DFT results

r2SCAN+D3(BJ) predicts that a (1 1 0)-oriented surface of NaAuC2 [P4/mmm] (10.5 Å film) has an IP of 5.58 eV.

r2SCAN+D3(BJ)-ATM predicts that a sheet of Pt4S3Se5 (remark: doubtful) has an IP of 6.03 eV.

r2SCAN+D3(BJ) gives a (11-20)-oriented surface of KYO2 [P63/mmc] (8.6 Å film) an IP of 3.32 eV.

r2SCAN gives the (001) surface of CsLiI2 [P4/nmm] (10.5 Å film) an IP of 5.63 eV.

vdW-DF gives the (010) surface of CuGa2AsSe2 [Cmc21] (3.4 Å film) an IP of 5.16 eV.

SOGGA gives a (11-20)-oriented surface of CdHg2Zn2Se5 [R3m] (8.4 Å film) an IP of 5.49 eV.

PBEsol gives the (010) surface of Cs2AgCl7 [I4/mmm] (15.1 Å film) an IP of 6.85 eV.

r2SCAN predicts that a (10-10)-oriented surface of K2MnGeF6 [R-3] (3.5 Å film) has an IP of 4.92 eV.

PBEsol gives a (11-20)-oriented surface of K3Na3Bi2 [P3m1] (5.6 Å film) an IP of 2.61 eV.

vdW-DF-cx gives a (11-20)-oriented surface of potassium hexafluorophosphate (KPF6) [R-3] (11.0 Å film) an IP of 8.92 eV.

LDA predicts that the (100) surface of Cs2SnBrI3 [Immm] (14.4 Å film) has an IP of 4.83 eV.

PBEsol gives the (010) surface of CdZnO2 [Pna21] (3.4 Å film) (remark: doubtful: this method may have relaxed the cell to another structure than the given one) an IP of 6.12 eV.

HSE06 predicts that the (001) surface of SbVO4 [P21/c] (5.2 Å film) (remark: not the ground state; doubtful: this k-mesh is coarse for a metal) has an IP of 6.97 eV.

PBEsol gives a (1 1 0)-oriented surface of lithium hexafluorophosphate (LiPF6) [Fm-3m] (12.9 Å film) an IP of 9.18 eV.

BEEF-vdW gives a (11-20)-oriented surface of In4NP3 [P3m1] (8.0 Å film) an IP of 5.55 eV.

PBEsol predicts that a (1 1 0)-oriented surface of rubidium aluminate (RbAlO2) [I-42d] (4.0 Å film) has an IP of 4.54 eV.

HSE06 predicts that a (0 1 0)-oriented surface of In2PAs [Pmc21] (21.9 Å film) has an IP of 5.26 eV.

r2SCAN predicts that a (0 1 0)-oriented surface of Ba2Bi2O2Te3 [C2/m] (8.7 Å film) has an IP of 4.36 eV.

HSE06@PBE gives a (0 1 0)-oriented surface of KO3I [P21/m] (6.4 Å film) an IP of 7.69 eV.

PBEsol gives a (10-10)-oriented surface of Zn3S2Te [P63mc] (10.3 Å film) an IP of 4.51 eV.

PBEsol+D3 predicts that a (1 0 0)-oriented surface of Cs2SnCl3Br [I4mm] (13.7 Å film) has an IP of 4.31 eV.

PBEsol predicts that a (0 0 1)-oriented surface of zirconium titanate (ZrTiO4) [C2/m] (21.7 Å film) has an IP of 6.28 eV.

BEEF-vdW predicts that a sheet of TaMoReSe6 [Cm] (3 layers) has an IP of 5.31 eV.

MGGAC predicts that a (1 0 0)-oriented surface of CdZn2STe2 [Imm2] (12.6 Å film) has an IP of 5.90 eV.